[GGA-PBEsol] rhombohedral In5GaAlN7 (space group R3m), -1.5% uniaxial strain along [0001], other dimensions held: E(ε) − E(0) = 3.409 meV per atom, uniaxial normal stress (compression negative) = -6.076 GPa
[GGA-PBEsol] rhombohedral Co4Ag (space group R-3m), on the lattice of Co4Cu: magnetic moment = 1.23 μ_B/atom
[r²SCAN] orthorhombic BaSrAg2AsSb (space group Imm2): enthalpy of formation = -0.90 eV per atom
[r²SCAN] orthorhombic V4AlB5 (space group Amm2), at 3 GPa: a-axis length = 2.945 Å, length of lattice vector b = 3.005 Å, lattice constant c = 21.18 Å, ρ_calc = 5.046 g/cm3, average nearest-neighbor distance = 2.023 Å, shortest V–neighbor distance in the first coordination shell = 2.157 Å
[r2SCAN+D3(BJ)] monoclinic Mo3S3Se2Te (space group Cm): a-axis length = 16.94 Å, length of lattice vector b = 3.276 Å, lattice constant c = 6.772 Å, ρ_calc = 6.163 g/cm3, average nearest-neighbor distance = 2.460 Å, cell angle beta (conventional cell) = 106.2 deg
[GGA-PBEsol] orthorhombic TaNb2MoW12 (space group Fmmm), at 16 GPa: density of states N(E) averaged over approximately EF ± 0.4 eV = 0.423 states/eV per atom
[LAK] chalcopyrite cadmium germanium phosphide (space group I-42d), +2.4% biaxial strain in the (110) plane: threshold energy for strong absorption (10 per micrometer) = 2.103 eV, reflectance R at λ = 589 nm = 37.33 %, index of refraction at 589 nm = 4.084, optical extinction coefficient at a wavelength of 589 nm = 0.469, index of refraction at 193 nm = 1.534, optical extinction coefficient at a wavelength of 193 nm = 2.378 [measured: unstrained CdGeP2 (chalcopyrite, I-42d): refractive index 3.15 (at 10600 nm)]
[PBE+U] orthorhombic Gd2AuAs3 (space group Pnma): largest atomic spin magnetic moment = 6.910 μ_B